DFT results

Bi₃Al₃K₂CsH₃ (R3) / GGA-PBEsol / formation energy: -0.26 eV per atom